Simulation summary

Compound & System & Theory & Nearest-neighbor Sn-Rh distance (shortest) [Å] & net Bader charge of the Sn solute atom [e] & Additional expansion perpendicular to the boundary plane vs. the clean boundary [Å] \\
\hline
Sn-doped Σ7 (321)[-111] symmetric tilt grain boundary of fcc Rh & substituting for Rh, 1.23 solute atoms per nm² & DFT-r2SCAN & 2.55 & 0.89 & 0.06 \\